We ran HISS on a native nitrogen interstitial in cubic boron nitride (total spin moment of 2 μB in the +1 charge state and 1 μB in the 0 charge state) (remark: such values missed their lab check) and found that its structural relaxation energy of the q = +1 state from the atomic positions of the q = 0 state is 0.70 eV, its Huang–Rhys factor in charge state +1, starting from the geometry of charge state 0 is 6.4, its energy of the effective phonon mode at charge +1, 1D configuration coordinate for the +1/0 transition is 101 meV, its structural relaxation energy of the q = 0 state from the atomic positions of the q = +1 state is 0.68 eV, its Huang–Rhys factor in charge state 0, starting from the geometry of charge state +1 is 5.9 and its energy of the effective phonon mode at charge 0, 1D configuration coordinate for the +1/0 transition is 107 meV.
When a vacancy of O next to a vacancy of O in HfZrO4 [Pc] (on the O site with 2 Hf + 2 Zr neighbours at a mean 2.19 Å and the O site with 2 Hf + 2 Zr neighbours at a mean 2.19 Å, net spin 1 μB at charge +1 and 0 μB at charge 0, in a metastable form at charge +1) is calculated with r²SCAN (remark: such values missed their lab check), the structural relaxation energy of the q = +1 state from the atomic positions of the q = 0 state is 0.71 eV, the Huang–Rhys factor in charge state +1, starting from the geometry of charge state 0 is 22, the energy of the effective phonon mode at charge +1, 1D configuration coordinate for the +1/0 transition is 23 meV, the structural relaxation energy of the q = 0 state from the atomic positions of the q = +1 state is 0.74 eV, the Huang–Rhys factor in charge state 0, starting from the geometry of charge state +1 is 22 and the energy of the effective phonon mode at charge 0, 1D configuration coordinate for the +1/0 transition is 24 meV.
We ran HSE06 on interstitial Ga in zinc-blende GaP [F-43m] (net spin 0 μB at charge +1 and 1 μB at charge 0) (remark: one charge is never the lowest (negative U); from an extrapolated curve; such values missed their lab check) and found that its structural relaxation energy of the q = 0 state from the atomic positions of the q = +1 state is 0.65 eV.
We ran HISS on Au on Al's site in alpha-Al2O3 [R-3c] (net spin 0 μB at charge +2 and 1 μB at charge +1) (remark: such values missed their lab check) and found that its structural relaxation energy of the q = +2 state from the atomic positions of the q = +1 state is 1.46 eV, its Huang–Rhys factor in charge state +2, starting from the geometry of charge state +1 is 20, its energy of the effective phonon mode at charge +2, 1D configuration coordinate for the +2/+1 transition is 65 meV, its structural relaxation energy of the q = +1 state from the atomic positions of the q = +2 state is 1.59 eV, its Huang–Rhys factor in charge state +1, starting from the geometry of charge state +2 is 23 and its energy of the effective phonon mode at charge +1, 1D configuration coordinate for the +2/+1 transition is 60 meV.
When substitutional phosphorus on the silicon site paired with substitutional phosphorus on the silicon site in beta-trisilicon tetranitride [P6_3/m] (spin-polarized, total moment 1 μB at charge state +1 and 0 μB at charge state 0, not the lowest-energy structure but a metastable one at charge state +1) is calculated with r²SCAN (remark: it has rearranged away from the named sites; one charge is never the lowest (negative U); such values missed their lab check), the structural relaxation energy of the q = +1 state from the atomic positions of the q = 0 state is 1.15 eV, the Huang–Rhys factor in charge state +1, starting from the geometry of charge state 0 is 24, the energy of the effective phonon mode at charge +1, 1D configuration coordinate for the +1/0 transition is 42 meV, the structural relaxation energy of the q = 0 state from the atomic positions of the q = +1 state is 1.50 eV, the Huang–Rhys factor in charge state 0, starting from the geometry of charge state +1 is 28 and the energy of the effective phonon mode at charge 0, 1D configuration coordinate for the +1/0 transition is 49 meV.
We ran HSE06 on substitutional sulfur on the nitrogen site paired with substitutional calcium on the gallium site in wurtzite gallium mononitride (total spin moment of 1 μB in the +1 charge state and 0 μB in the 0 charge state) (remark: such values missed their lab check) and found that its structural relaxation energy of the q = +1 state from the atomic positions of the q = 0 state is 0.45 eV, its Huang–Rhys factor in charge state +1, starting from the geometry of charge state 0 is 12, its energy of the effective phonon mode at charge +1, 1D configuration coordinate for the +1/0 transition is 30 meV, its structural relaxation energy of the q = 0 state from the atomic positions of the q = +1 state is 0.62 eV, its Huang–Rhys factor in charge state 0, starting from the geometry of charge state +1 is 16 and its energy of the effective phonon mode at charge 0, 1D configuration coordinate for the +1/0 transition is 34 meV.
When substitutional tin on the zirconium site in monoclinic zirconium(IV) oxide (total spin moment of 1 μB in the +1 charge state and 0 μB in the 0 charge state) is calculated with HSE06 (remark: from an extrapolated curve; such values missed their lab check), the structural relaxation energy of the q = +1 state from the atomic positions of the q = 0 state is 0.98 eV and the Huang–Rhys factor in charge state +1, starting from the geometry of charge state 0 is 26.
We ran HISS on an oxygen-site vacancy paired with substitutional carbon on the silicon site in quartz (silicon(IV) oxide) [P3_221] (spin-polarized, total moment 0 μB at charge state 0 and 1 μB at charge state -1, not the lowest-energy structure but a metastable one at charge state 0) (remark: it has rearranged away from the named sites; such values missed their lab check) and found that its structural relaxation energy of the q = 0 state from the atomic positions of the q = -1 state is 1.66 eV, its Huang–Rhys factor in charge state 0, starting from the geometry of charge state -1 is 43, its energy of the effective phonon mode at charge 0, 1D configuration coordinate for the 0/-1 transition is 33 meV, its structural relaxation energy of the q = -1 state from the atomic positions of the q = 0 state is 1.75 eV, its Huang–Rhys factor in charge state -1, starting from the geometry of charge state 0 is 39 and its energy of the effective phonon mode at charge -1, 1D configuration coordinate for the 0/-1 transition is 39 meV.
We ran HISS on Ca on Ga's site next to a vacancy of O in beta-Ga2O3 [C2/m] (on the O site with 3 Ga neighbours at a mean 1.91 Å and the Ga site with 6 O neighbours at a mean 2.00 Å, net spin 0 μB at charge +1 and 1 μB at charge 0) (remark: one charge is never the lowest (negative U); from an extrapolated curve; such values missed their lab check) and found that its structural relaxation energy of the q = 0 state from the atomic positions of the q = +1 state is 2.55 eV.
We ran HISS on substitutional molybdenum on the aluminum site in wurtzite aluminium nitride [P6_3mc] (total spin moment of 0 μB in the +3 charge state and 1 μB in the +2 charge state) (remark: such values missed their lab check) and found that its structural relaxation energy of the q = +3 state from the atomic positions of the q = +2 state is 0.87 eV, its Huang–Rhys factor in charge state +3, starting from the geometry of charge state +2 is 12, its energy of the effective phonon mode at charge +3, 1D configuration coordinate for the +3/+2 transition is 65 meV, its structural relaxation energy of the q = +2 state from the atomic positions of the q = +3 state is 0.87 eV, its Huang–Rhys factor in charge state +2, starting from the geometry of charge state +3 is 12 and its energy of the effective phonon mode at charge +2, 1D configuration coordinate for the +3/+2 transition is 63 meV.
When Hg on Ti's site in rutile TiO2 [P42/mnm] (net spin 1 μB at charge +1 and 0 μB at charge 0) is calculated with HSE06 (remark: one charge is never the lowest (negative U); depends on the cell's size; such values missed their lab check), the structural relaxation energy of the q = +1 state from the atomic positions of the q = 0 state is 0.87 eV, the Huang–Rhys factor in charge state +1, starting from the geometry of charge state 0 is 21, the energy of the effective phonon mode at charge +1, 1D configuration coordinate for the +1/0 transition is 33 meV, the structural relaxation energy of the q = 0 state from the atomic positions of the q = +1 state is 0.94 eV, the Huang–Rhys factor in charge state 0, starting from the geometry of charge state +1 is 23 and the energy of the effective phonon mode at charge 0, 1D configuration coordinate for the +1/0 transition is 33 meV.
When a vacancy of In next to a vacancy of O in bixbyite In2O3 [Ia-3] (on the In site with 6 O neighbours at a mean 2.19 Å, net spin 1 μB at charge 0 and 0 μB at charge -1) is calculated with HSE06 (remark: one charge is never the lowest (negative U); such values missed their lab check), the structural relaxation energy of the q = 0 state from the atomic positions of the q = -1 state is 0.98 eV, the Huang–Rhys factor in charge state 0, starting from the geometry of charge state -1 is 32, the energy of the effective phonon mode at charge 0, 1D configuration coordinate for the 0/-1 transition is 26 meV, the structural relaxation energy of the q = -1 state from the atomic positions of the q = 0 state is 1.18 eV, the Huang–Rhys factor in charge state -1, starting from the geometry of charge state 0 is 35 and the energy of the effective phonon mode at charge -1, 1D configuration coordinate for the 0/-1 transition is 30 meV.
When substitutional gold on the magnesium site in B1 magnesium monoxide (total spin moment of 1 μB in the 0 charge state and 0 μB in the -1 charge state) is calculated with DD-r2SCAN (remark: such values missed their lab check), the structural relaxation energy of the q = 0 state from the atomic positions of the q = -1 state is 1.43 eV, the Huang–Rhys factor in charge state 0, starting from the geometry of charge state -1 is 23, the energy of the effective phonon mode at charge 0, 1D configuration coordinate for the 0/-1 transition is 55 meV, the structural relaxation energy of the q = -1 state from the atomic positions of the q = 0 state is 1.53 eV, the Huang–Rhys factor in charge state -1, starting from the geometry of charge state 0 is 25 and the energy of the effective phonon mode at charge -1, 1D configuration coordinate for the 0/-1 transition is 55 meV.
When oxygen at an interstitial site paired with a substitutional sulfur atom in diamond cubic elemental silicon (spin-polarized, total moment 1 μB at charge state +1 and 0 μB at charge state 0, not the lowest-energy structure but a metastable one at charge state 0) is calculated with DD-r2SCAN (remark: from an extrapolated curve; such values missed their lab check), the structural relaxation energy of the q = 0 state from the atomic positions of the q = +1 state is 0.16 eV and the Huang–Rhys factor in charge state 0, starting from the geometry of charge state +1 is 9.7.
We ran r²SCAN on a silicon-site vacancy paired with substitutional boron on the germanium site in zinc blende SiGe (ordered alloy, total magnetic moment 0 μB for q = +1 and 1 μB for q = 0) (remark: one charge would lose its carrier to a band; depends on the cell's size; from an extrapolated curve; such values missed their lab check) and found that its structural relaxation energy of the q = 0 state from the atomic positions of the q = +1 state is 0.07 eV and its Huang–Rhys factor in charge state 0, starting from the geometry of charge state +1 is 7.2.
We ran HISS on an oxygen-site vacancy paired with substitutional aluminum on the hafnium site in monoclinic hafnium(IV) oxide [P2_1/c] (O site, CN = 4 (Hf), d_avg = 2.20 Å, M = 0 μB (q = -1), 1 μB (q = -2)) (remark: the pair isn't bound at some charges; from an extrapolated curve; such values missed their lab check) and found that its structural relaxation energy of the q = -2 state from the atomic positions of the q = -1 state is 0.77 eV and its Huang–Rhys factor in charge state -2, starting from the geometry of charge state -1 is 20.
When a substitutional sulfur atom paired with a substitutional gallium atom in diamond-cubic germanium [Fd-3m] (total spin moment of 0 μB in the +1 charge state and 1 μB in the 0 charge state) is calculated with DD-r2SCAN (remark: depends on the cell's size; such values missed their lab check), the structural relaxation energy of the q = +1 state from the atomic positions of the q = 0 state is 0.03 eV, the Huang–Rhys factor in charge state +1, starting from the geometry of charge state 0 is 2.6, the energy of the effective phonon mode at charge +1, 1D configuration coordinate for the +1/0 transition is 13 meV, the structural relaxation energy of the q = 0 state from the atomic positions of the q = +1 state is 0.03 eV, the Huang–Rhys factor in charge state 0, starting from the geometry of charge state +1 is 2.3 and the energy of the effective phonon mode at charge 0, 1D configuration coordinate for the +1/0 transition is 12 meV.
When Ag on Zn's site next to a vacancy of O in wurtzite ZnO [P63mc] (net spin 1 μB at charge +2 and 0 μB at charge +1) is calculated with HSE06 (remark: from an extrapolated curve; such values missed their lab check), the structural relaxation energy of the q = +2 state from the atomic positions of the q = +1 state is 0.81 eV.
When substitutional lead on the zinc site in cubic zinc monoselenide (total spin moment of 0 μB in the +2 charge state and 1 μB in the +1 charge state) is calculated with r²SCAN (remark: such values missed their lab check), the structural relaxation energy of the q = +2 state from the atomic positions of the q = +1 state is 0.27 eV, the Huang–Rhys factor in charge state +2, starting from the geometry of charge state +1 is 14, the energy of the effective phonon mode at charge +2, 1D configuration coordinate for the +2/+1 transition is 19 meV, the structural relaxation energy of the q = +1 state from the atomic positions of the q = +2 state is 0.34 eV, the Huang–Rhys factor in charge state +1, starting from the geometry of charge state +2 is 16 and the energy of the effective phonon mode at charge +1, 1D configuration coordinate for the +2/+1 transition is 20 meV.
When substitutional mercury on the tin site in rutile tin(IV) oxide [P4_2/mnm] (total spin moment of 2 μB in the 0 charge state and 1 μB in the -1 charge state) is calculated with r²SCAN (remark: such values missed their lab check), the structural relaxation energy of the q = 0 state from the atomic positions of the q = -1 state is 0.65 eV, the Huang–Rhys factor in charge state 0, starting from the geometry of charge state -1 is 12, the energy of the effective phonon mode at charge 0, 1D configuration coordinate for the 0/-1 transition is 41 meV, the structural relaxation energy of the q = -1 state from the atomic positions of the q = 0 state is 0.70 eV, the Huang–Rhys factor in charge state -1, starting from the geometry of charge state 0 is 13 and the energy of the effective phonon mode at charge -1, 1D configuration coordinate for the 0/-1 transition is 42 meV.
When substitutional antimony on the lanthanum site in A-type lanthanum sesquioxide (spin-polarized, total moment 1 μB at charge state -1 and 0 μB at charge state -2, not the lowest-energy structure but a metastable one at charge state -2) is calculated with r²SCAN (remark: one charge is never the lowest (negative U); such values missed their lab check), the structural relaxation energy of the q = -1 state from the atomic positions of the q = -2 state is 1.11 eV, the Huang–Rhys factor in charge state -1, starting from the geometry of charge state -2 is 43, the energy of the effective phonon mode at charge -1, 1D configuration coordinate for the -1/-2 transition is 21 meV, the structural relaxation energy of the q = -2 state from the atomic positions of the q = -1 state is 1.20 eV, the Huang–Rhys factor in charge state -2, starting from the geometry of charge state -1 is 43 and the energy of the effective phonon mode at charge -2, 1D configuration coordinate for the -1/-2 transition is 24 meV.
We ran HSE06 on antimony on the gallium site in gallium(III) antimonide-I (total spin moment of 1 μB in the +1 charge state and 0 μB in the 0 charge state) (remark: such values missed their lab check) and found that its structural relaxation energy of the q = +1 state from the atomic positions of the q = 0 state is 0.06 eV, its Huang–Rhys factor in charge state +1, starting from the geometry of charge state 0 is 5.9, its energy of the effective phonon mode at charge +1, 1D configuration coordinate for the +1/0 transition is 10 meV, its structural relaxation energy of the q = 0 state from the atomic positions of the q = +1 state is 0.06 eV, its Huang–Rhys factor in charge state 0, starting from the geometry of charge state +1 is 5.5 and its energy of the effective phonon mode at charge 0, 1D configuration coordinate for the +1/0 transition is 10 meV.
When substitutional nitrogen on the oxygen site paired with substitutional lithium on the zinc site in indium gallium zinc oxide [P2/m] (cations ordered, O site, first shell of 2 Ga + 2 Zn with mean distance 2.03 Å, m_tot = 0 μB at q = 0 and 1 μB at q = -1, metastable (not lowest-energy) state at q = 0) is calculated with HSE06 (remark: one charge is never the lowest (negative U); a lower electronic state was found; such values missed their lab check), the structural relaxation energy of the q = 0 state from the atomic positions of the q = -1 state is 0.64 eV, the Huang–Rhys factor in charge state 0, starting from the geometry of charge state -1 is 16, the energy of the effective phonon mode at charge 0, 1D configuration coordinate for the 0/-1 transition is 30 meV, the structural relaxation energy of the q = -1 state from the atomic positions of the q = 0 state is 0.77 eV, the Huang–Rhys factor in charge state -1, starting from the geometry of charge state 0 is 19 and the energy of the effective phonon mode at charge -1, 1D configuration coordinate for the 0/-1 transition is 34 meV.
We ran DD-r2SCAN on substitutional boron on the carbon site in 3C-carborundum [F-43m] (total spin moment of 2 μB in the +1 charge state and 1 μB in the 0 charge state) (remark: such values missed their lab check) and found that its structural relaxation energy of the q = +1 state from the atomic positions of the q = 0 state is 0.30 eV, its Huang–Rhys factor in charge state +1, starting from the geometry of charge state 0 is 4.6, its energy of the effective phonon mode at charge +1, 1D configuration coordinate for the +1/0 transition is 55 meV, its structural relaxation energy of the q = 0 state from the atomic positions of the q = +1 state is 0.39 eV, its Huang–Rhys factor in charge state 0, starting from the geometry of charge state +1 is 5.4 and its energy of the effective phonon mode at charge 0, 1D configuration coordinate for the +1/0 transition is 66 meV.